First-principles data

Ni(OH)2 (Pmn21) by r2SCAN+U+rVV10 → largest altermagnetic splitting between spin-up and spin-down bands 0.46 eV, average altermagnetic spin splitting 0.065 eV, energy of the lowest non-altermagnetic order relative to the lowest altermagnetic order 4.5 meV per magnetic atom
LuCrO3 (R3c) by r2SCAN+U → largest altermagnetic splitting between spin-up and spin-down bands 0.15 eV, energy of the lowest non-altermagnetic order relative to the lowest altermagnetic order 4.1 meV per magnetic atom
Cs4Fe3F10 (Cmce) by r2SCAN+U → largest altermagnetic splitting between spin-up and spin-down bands 0.00 eV, average altermagnetic spin splitting 0.000 eV, energy of the lowest non-altermagnetic order relative to the lowest altermagnetic order 0.0 meV per magnetic atom
Cs2Cr2Cl5F (Cc) by r2SCAN+U+rVV10 → largest altermagnetic splitting between spin-up and spin-down bands 0.24 eV, average altermagnetic spin splitting 0.072 eV, energy of the lowest non-altermagnetic order relative to the lowest altermagnetic order 12.2 meV per magnetic atom
Na2CuNiCl6 (P21/c) by r2SCAN+rVV10 → largest altermagnetic splitting between spin-up and spin-down bands 0.32 eV, average altermagnetic spin splitting 0.034 eV, energy of the lowest non-altermagnetic order relative to the lowest altermagnetic order 10.3 meV per magnetic atom
MnSeO3 (Pnma) by r2SCAN+U+rVV10 → largest altermagnetic splitting between spin-up and spin-down bands 0.10 eV, average altermagnetic spin splitting 0.011 eV, energy of the lowest non-altermagnetic order relative to the lowest altermagnetic order 3.0 meV per magnetic atom
LiFe3O2F6 (P-421m) by r2SCAN+U → largest altermagnetic splitting between spin-up and spin-down bands 0.32 eV, average altermagnetic spin splitting 0.081 eV, energy of the lowest non-altermagnetic order relative to the lowest altermagnetic order 13.7 meV per magnetic atom
Mg4Ni2GeO8 (I4/mmm) by r2SCAN+U → largest altermagnetic splitting between spin-up and spin-down bands 0.58 eV, average altermagnetic spin splitting 0.063 eV, energy of the lowest non-altermagnetic order relative to the lowest altermagnetic order 29.4 meV per magnetic atom
CoVSiO5 (Cc) by r2SCAN+U → largest altermagnetic splitting between spin-up and spin-down bands 0.36 eV, average altermagnetic spin splitting 0.082 eV, energy of the lowest non-altermagnetic order relative to the lowest altermagnetic order 1.5 meV per magnetic atom
Ba3MgMn2O6 (C2) by DFT (r2SCAN) → largest altermagnetic splitting between spin-up and spin-down bands 0.13 eV, average altermagnetic spin splitting 0.030 eV, energy of the lowest non-altermagnetic order relative to the lowest altermagnetic order 3.4 meV per magnetic atom
CdFe2SiN4 (Pmn21) by DFT (r2SCAN) → largest altermagnetic splitting between spin-up and spin-down bands 0.16 eV, average altermagnetic spin splitting 0.029 eV, energy of the lowest non-altermagnetic order relative to the lowest altermagnetic order 8.8 meV per magnetic atom
CoWCl7 (P42/mmc) by r2SCAN+rVV10 → largest altermagnetic splitting between spin-up and spin-down bands 0.44 eV, average altermagnetic spin splitting 0.063 eV, energy of the lowest non-altermagnetic order relative to the lowest altermagnetic order 4.0 meV per magnetic atom
CsMn2SbS (I4mm) by r2SCAN+rVV10 → largest altermagnetic splitting between spin-up and spin-down bands 0.71 eV, average altermagnetic spin splitting 0.296 eV, energy of the lowest non-altermagnetic order relative to the lowest altermagnetic order 1.0 meV per magnetic atom
Mn3Se2S (Cmcm) by r2SCAN+rVV10 → largest altermagnetic splitting between spin-up and spin-down bands 0.97 eV, average altermagnetic spin splitting 0.218 eV, energy of the lowest non-altermagnetic order relative to the lowest altermagnetic order 32.6 meV per magnetic atom
Ni2(AsO4)F (I41/amd) by r2SCAN+U → largest altermagnetic splitting between spin-up and spin-down bands 0.41 eV, average altermagnetic spin splitting 0.080 eV, energy of the lowest non-altermagnetic order relative to the lowest altermagnetic order 0.1 meV per magnetic atom
PdF3 (P-31c) by DFT (r2SCAN) → largest altermagnetic splitting between spin-up and spin-down bands 0.07 eV, energy of the lowest non-altermagnetic order relative to the lowest altermagnetic order 17.3 meV per magnetic atom